Simulation summary

Compound; Symmetry; Method; Real dielectric function ε1(633 nm); ε2 at 633 nm
NbNiZn; P-62m; r2SCAN; 2.7; 28
LaP4Ru4Y; P4/mmm; r2SCAN; 7.0; 12
AsIr2La6Se3; C2/m; r2SCAN+rVV10; 9.6; 3.3
Cr3Ta4; P6/mmm; r2SCAN; 4.2; 36
P3Sc3Zr; P213; r2SCAN; -1.1; 13
AgAlIrLa2; P21/m; r2SCAN; -2.1; 16
IrNbTa14; Cmmm; r2SCAN; -3.3; 17
GeMn6Si; P4/mmm; r2SCAN; 3.2; 25
Au4Ir3La8Ni; R-3m; r2SCAN; -12; 17
Sr3Pd2Sn7; Cmmm; r2SCAN; -5.3; 15
TiV2P; Cmcm; r2SCAN; 4.3; 24
BiSTi2; R-3m; r2SCAN; -2.4; 19
Mn2BiTe; P-6m2; r2SCAN; 11; 26
Al5La2Rh3; Ibam; r2SCAN; -1.3; 16
Ba3GaZn; Cmcm; r2SCAN+rVV10; -7.7; 15
AgCTi3; Pm-3m; r2SCAN; 11; 28
AuSc2Se; Cmcm; r2SCAN; -0.90; 10
Pd2Sc2Si; C2/c; r2SCAN; -3.7; 17
Cu9In2Mg; R-3m; r2SCAN; -13; 14
Ge2NY4; I4/mmm; r2SCAN; 7.8; 14
NbRu2Y2; Immm; r2SCAN; -2.1; 22
C3N3S2Ti8; P-3m1; r2SCAN; -9.7; 16
GaIr3La2; R-3m; r2SCAN; -0.88; 22
Cd3Zr5; P4/mmm; r2SCAN; -2.6; 20
Co4HfSc; F-43m; r2SCAN; -5.5; 30
YMgPd2; P4/mmm; r2SCAN; -6.4; 9.4
Ba2BiPd6Zn; C2/m; r2SCAN; 2.3; 21
Ca2LaNi2; C2/c; r2SCAN; -4.4; 16
AlAu2LaSn; P4/nmm; r2SCAN; 2.8; 16
Ca2Cu3Zn2; C2/m; r2SCAN; -9.8; 7.1
Bi2CaPt2; P21/m; r2SCAN+rVV10; -2.0; 15
Au2Mn; I4/mmm; r2SCAN; -1.6; 8.5